First-principles data

KIrS₂ (P3̄m1, no. 164) / MACE-MPA-0+D3(BJ) (machine-learned potential) / G_VRH: 38.86 GPa / E_Hill: 98.53 GPa / elastic stiffness constant C11: 155.6 GPa / elastic stiffness constant C12: 54.06 GPa / elastic stiffness constant C13: 34.45 GPa / elastic stiffness constant C33: 99.80 GPa
PuZn₂ (P6/mmm, no. 191) / SevenNet-l3i5 (machine-learned potential) (remark: doubtful: it relaxed to a cell whose proportions differ from the given one's by over 8%) / G_VRH: 37.88 GPa / E_Hill: 100.5 GPa / elastic stiffness constant C11: 130.0 GPa / elastic stiffness constant C12: 66.87 GPa / elastic stiffness constant C13: 77.45 GPa / elastic stiffness constant C33: 178.6 GPa
Ni₂Ag₃Cu₂ (C2/m, no. 12) / MACE-MPA-0 (machine-learned potential) / G_VRH: 29.55 GPa / E_Hill: 81.47 GPa / isotropic Poisson ratio (VRH): 0.379 / longitudinal sound speed in the polycrystalline material: 4.006 km/s / polycrystalline shear wave velocity: 1.770 km/s / Debye temperature Θ_D from the average sound velocity: 245.1 K
Ca₂RuCu₃O₆ (C2/m, no. 12) / MACE-MPA-0 (machine-learned potential) / G_VRH: 27.06 GPa / E_Hill: 73.72 GPa / isotropic Poisson ratio (VRH): 0.362 / longitudinal sound speed in the polycrystalline material: 5.232 km/s / polycrystalline shear wave velocity: 2.433 km/s / Debye temperature Θ_D from the average sound velocity: 337.2 K
ordered ScSi₁.₅Ge₀.₅ (Pm, no. 6) / PET-OMat-S (machine-learned potential) / G_VRH: 65.03 GPa / E_Hill: 155.8 GPa / isotropic Poisson ratio (VRH): 0.198 / longitudinal sound speed in the polycrystalline material: 6.617 km/s / polycrystalline shear wave velocity: 4.061 km/s / Debye temperature Θ_D from the average sound velocity: 515.8 K
ordered Cd₀.₆Zn₀.₄Te (I4̄m2, no. 119) / DFT-LDA / G_VRH: 16.53 GPa / E_Hill: 45.04 GPa / elastic stiffness constant C11: 81.85 GPa / elastic stiffness constant C12: 33.02 GPa / elastic stiffness constant C13: 47.60 GPa
Ca₈Cu (Fm3̄m, no. 225) / SG4 / G_VRH: 10.13 GPa / E_Hill: 25.92 GPa / elastic stiffness constant C11: 28.95 GPa / elastic stiffness constant C12: 14.93 GPa / elastic stiffness constant C44: 12.96 GPa / isotropic Poisson ratio (VRH): 0.280
Cu₃AsSeS₃ (Amm2, no. 38) / MACE-MPA-0 (machine-learned potential) / G_VRH: 20.97 GPa / E_Hill: 56.31 GPa / highest Γ-point phonon frequency of the simulation cell: 283.2 cm⁻¹ / ΔE vs. Cm order: 2.236 meV/atom / isotropic Poisson ratio (VRH): 0.343 / longitudinal sound speed in the polycrystalline material: 4.314 km/s
Co₂Pd₃Mn₄ (C2/m, no. 12) / PET-OMat-S (machine-learned potential) / G_VRH: 50.40 GPa / E_Hill: 124.0 GPa / isotropic Poisson ratio (VRH): 0.231 / longitudinal sound speed in the polycrystalline material: 4.031 km/s / polycrystalline shear wave velocity: 2.386 km/s / Debye temperature Θ_D from the average sound velocity: 328.9 K
YLu₂Ag₃ (P4/mmm, no. 123) / SevenNet-l3i5 (machine-learned potential) / G_VRH: 23.17 GPa / E_Hill: 62.65 GPa / elastic stiffness constant C11: 91.34 GPa / elastic stiffness constant C12: 59.95 GPa / elastic stiffness constant C13: 60.45 GPa / elastic stiffness constant C33: 91.13 GPa
TiFe₂Sn (P4/mmm, no. 123) / rVV10 / G_VRH: 102.2 GPa / E_Hill: 257.6 GPa / elastic stiffness constant C11: 304.8 GPa / elastic stiffness constant C12: 110.3 GPa / elastic stiffness constant C13: 121.9 GPa / elastic stiffness constant C33: 289.3 GPa
HgZn₄SSe₄ (I4̄m2, no. 119) / Stillinger-Weber (force field) / G_VRH: 26.42 GPa / E_Hill: 69.91 GPa / elastic stiffness constant C11: 99.15 GPa / elastic stiffness constant C12: 42.83 GPa / elastic stiffness constant C13: 52.84 GPa / elastic stiffness constant C33: 96.86 GPa
MnFe2PdNi2 (P4mm) / MACE-MPA-0 (machine-learned potential) / G_VRH: 60.04 GPa / E_Hill: 157.3 GPa / elastic stiffness constant C11: 214.8 GPa / elastic stiffness constant C12: 47.74 GPa / elastic stiffness constant C13: 141.7 GPa / elastic stiffness constant C33: 219.0 GPa
Ga₄B₂As₅Sb (P3m1, no. 156) / SevenNet-0 (machine-learned potential) / G_VRH: 19.87 GPa / E_Hill: 54.20 GPa / elastic stiffness constant C11: 94.64 GPa / elastic stiffness constant C12: 44.32 GPa / elastic stiffness constant C13: 48.15 GPa / elastic stiffness constant C33: 135.9 GPa
SrLaRu2Pb2 (P4mm) / DFT (PBEsol) / G_VRH: 24.36 GPa / E_Hill: 63.99 GPa / elastic stiffness constant C11: 117.8 GPa / elastic stiffness constant C12: 53.34 GPa / elastic stiffness constant C13: 29.74 GPa / elastic stiffness constant C33: 75.45 GPa
ScTaBi (I4/mmm, no. 139) / PET-OMAD-S (machine-learned potential) / G_VRH: 42.19 GPa / E_Hill: 110.9 GPa / elastic stiffness constant C11: 139.3 GPa / elastic stiffness constant C12: 102.5 GPa / elastic stiffness constant C13: 55.29 GPa / elastic stiffness constant C33: 192.2 GPa
NbVSe₄ (Pm, no. 6) / r2SCAN+D3(BJ) / G_VRH: 26.38 GPa / E_Hill: 65.69 GPa / maximum atom-resolved spin moment: 1.417 μB / isotropic Poisson ratio (VRH): 0.245
Ba4ZrAgO8 (Cmmm) / SevenNet-0 (machine-learned potential) / G_VRH: 18.83 GPa / E_Hill: 52.67 GPa / isotropic Poisson ratio (VRH): 0.399 / longitudinal sound speed in the polycrystalline material: 4.328 km/s / polycrystalline shear wave velocity: 1.777 km/s / Debye temperature Θ_D from the average sound velocity: 230.9 K
BaPtTeO₆ (P312, no. 149) / r2SCAN meta-GGA / G_VRH: 40.33 GPa / E_Hill: 107.0 GPa / elastic stiffness constant C11: 200.5 GPa / elastic stiffness constant C12: 110.0 GPa / elastic stiffness constant C13: 60.56 GPa
L12 CoNi3 (Pm-3m) / EAM (force field) (remark: doubtful: the cell is unstable against strain in DFT) / G_VRH: 79.71 GPa / E_Hill: 208.4 GPa / elastic stiffness constant C11: 238.6 GPa / elastic stiffness constant C12: 151.0 GPa / elastic stiffness constant C44: 119.0 GPa / isotropic Poisson ratio (VRH): 0.307
MgSnZn2O4 (Pmm2) / MACE-MPA-0 (machine-learned potential) / G_VRH: 20.39 GPa / E_Hill: 55.76 GPa / isotropic Poisson ratio (VRH): 0.368 / longitudinal sound speed in the polycrystalline material: 4.517 km/s / polycrystalline shear wave velocity: 2.066 km/s / Debye temperature Θ_D from the average sound velocity: 283.1 K
Fe7Pt9 (I4/mmm) / SevenNet-0 (machine-learned potential) (remark: not the ground state) / G_VRH: 50.79 GPa / E_Hill: 140.3 GPa / elastic stiffness constant C11: 238.3 GPa / elastic stiffness constant C12: 158.1 GPa / elastic stiffness constant C13: 173.8 GPa / elastic stiffness constant C33: 294.4 GPa
Mg2Zn4S5Te (P3) / PET-OMAD-S (machine-learned potential) / G_VRH: 23.53 GPa / E_Hill: 62.70 GPa / elastic stiffness constant C11: 97.82 GPa / elastic stiffness constant C12: 51.13 GPa / elastic stiffness constant C13: 40.44 GPa / elastic stiffness constant C33: 102.1 GPa
CsPo (Pbam, no. 55) / DFT (PBEsol) / G_VRH: 8.26 GPa / E_Hill: 20.61 GPa / isotropic Poisson ratio (VRH): 0.247 / longitudinal sound speed in the polycrystalline material: 1.967 km/s / polycrystalline shear wave velocity: 1.141 km/s